Q: What does DFT-HSE06 give for Pd substituting for Sn in chalcopyrite ZnSnAs2 (I-42d) (1 in 8)?
A: The calculated gap between filled and empty levels is 0.000 eV.